Computed values

In5GaTe4 (C2/m) by MACE-MPA-0 (machine-learned potential) => average volume per atom 30.9 A^3/atom
Ga₃AlP₂Sb₂ (R3m) by SG4 => average volume per atom 24.2 A^3/atom
ScAgCd₂ (Fm-3m) by SevenNet-l3i5 (machine-learned potential) => average volume per atom 20.3 A^3/atom
W₃Ag (Cmmm) by vdW-DF-cx => average volume per atom 16.1 A^3/atom
YHfP2 (C2/m) by HSE => average volume per atom 19.9 A^3/atom
Pb₃CdSe₂Te₂ (R3m) by GFN1-xTB (tight binding) => average volume per atom 27.6 A^3/atom
Ga₄NPAs₂ (I-4) by GFN1-xTB (tight binding) => average volume per atom 20.3 A^3/atom
YZrN₂ (P4/mmm) by GGA-PBEsol => average volume per atom 12.9 A^3/atom